First-principles data

r²SCAN run on (10-12) LaAuSn surface (P63mc, No. 186) finished: surface energy per unit area = 0.89 J m⁻²
r²SCAN run on PaAs (Fm-3m, No. 225) finished: magnetization M = 0.00 Bohr magnetons per atom